According to HSE06 hybrid DFT, the H<sub>i</sub> defect in tetragonal perovskite SrSnO<sub>3</sub> has a transition level above valence band (+1/0) of 3.47 eV and a transition level below conduction band (+1/0) of 0.01 eV.